Crystal	Symmetry	Case	Method	Result	lab value
tetragonal Mg2GeO4	I-42d	-	DFT (r2SCAN)	mean electronic relative permittivity 2.846; long-wavelength refractive index (mean over directions) 1.687; birefringence (extraordinary less ordinary index) -0.011	Mg2GeO4 (spinel, Fd-3m): refractive index 1.768 (at 589 nm)
rhombohedral Cu5Si	R32	-	DFT (LDA)	volume 11.1 Å³/atom	-
trigonal AgIn2Y3	P-3m1	-	PET-OMAD-S (machine-learned potential)	shear modulus (Hill average) 13.59 GPa; Young's modulus (Hill average) 37.94 GPa; highest zone-centre vibration of the computed cell 161.3 cm⁻¹; energy of mixing from YAg and YIn in the Pm-3m structure 13.99 meV/atom; Poisson's ratio (Hill average) 0.396; longitudinal speed of sound in a polycrystal 3.417 km/s	-
rhombohedral Ge3Pb6C	R3m	-	DFT (PBEsol)	volume 30.7 Å³/atom	-
tetragonal NiTa	P4/mmm	-	AM05	formation energy -0.17 eV/atom	-
trigonal Mg2SiO4	P-3m1	(0001) plane strained biaxially by +3%, remaining dimensions unchanged	r2SCAN+D3(BJ)-ATM	energy relative to the unstrained cell 14.78 meV/atom; mean in-plane stress, positive in tension 7.120 GPa	-
Si2STe2Se	Cm	-	r2SCAN+D3(BJ)	density 3.743 g/cm³; mean distance to the nearest neighbour 2.292 Å; lattice constant a 11.81 Å; lattice constant b 5.991 Å; lattice constant c 6.118 Å; β of the conventional cell 120.0 °	-
tetragonal Zn4FeMn	P4/mmm	under uniaxial strain of -0.8% in the [100] direction	DFT (PBEsol)	density of states within about 0.2 eV of the Fermi level 0.473 states/eV per atom; spin polarisation near the Fermi level -14.50 %; largest spin moment on one atom 2.662 μB; energy relative to the unstrained cell 0.398 meV/atom; uniaxial stress, positive in tension -1.249 GPa	-